Computed values

Cd3PI2 (No. 164), (0001) facet
functional: r²SCAN+rVV10
ionization potential: 4.26 eV

Cd2Te3O8 (C2), (001) surface
functional: r2SCAN
ionization potential: 6.45 eV

FeSeS (No. 61), (001) facet, ISPIN = 1
functional: r²SCAN+rVV10
ionization potential: 5.20 eV

MgZnO2 (No. 156), (11-20) facet
functional: r2SCAN
ionization potential: 5.82 eV

CuB3SeS3 (No. 71), (101) facet
functional: r2SCAN
ionization potential: 4.68 eV

calcite-type ScBO3 (R-3c), (10-14) surface
functional: r2SCAN
ionization potential: 7.10 eV

MgZn4S5 (No. 156), (11-20) facet
functional: r2SCAN
ionization potential: 6.35 eV

GaAlSb2 (R3m), (11-20) surface
functional: r²SCAN+rVV10
ionization potential: 4.89 eV

NaPrSnSe3 (C2), (10-1) surface
functional: r²SCAN+rVV10
remark: 4f levels left out
ionization potential: 4.59 eV

PbYBiZrO6 (No. 100), (100) facet
functional: r²SCAN+rVV10
ionization potential: 5.94 eV

TiNb3O6 (No. 148), (10-11) facet
functional: r2SCAN
ionization potential: 4.63 eV

HfW2O8 (No. 164), (0001) facet
functional: r2SCAN
ionization potential: 9.36 eV

Y3NTe3 (P21/c), (11-1) surface
functional: r²SCAN+rVV10
ionization potential: 5.14 eV

Rb2Na2Sn2Sb2BrCl (No. 160), (11-20) facet
functional: r²SCAN+rVV10
ionization potential: 3.77 eV

LaInSe2 (No. 227), (100) facet
functional: r²SCAN+rVV10
ionization potential: 4.06 eV

GaSe (No. 58), (110) facet
functional: r²SCAN+rVV10
ionization potential: 6.11 eV
measured: GaSe (phase not stated): ionisation energy 5.4 eV

CaGeN2 (No. 92), (100) facet
functional: r2SCAN
ionization potential: 3.95 eV

Pb2GeTa4O13 (No. 4), (101) facet
functional: r2SCAN
ionization potential: 6.13 eV

HfSn2SeS3 (No. 62), (001) facet
functional: r²SCAN+rVV10
ionization potential: 4.58 eV

CdZrSnS4 (No. 74), (101) facet
functional: r²SCAN+rVV10
ionization potential: 4.25 eV

Be3AlN3 (No. 194), (10-10) facet
functional: r2SCAN
ionization potential: 5.02 eV

Sn4Sb (No. 164), (0001) facet
functional: r2SCAN
ionization potential: 4.78 eV

As2TeSe2 (No. 166), (0001) facet
functional: r²SCAN+rVV10
ionization potential: 5.52 eV

anatase-type ZrO2 (No. 141), (101) facet
functional: r2SCAN
ionization potential: 7.45 eV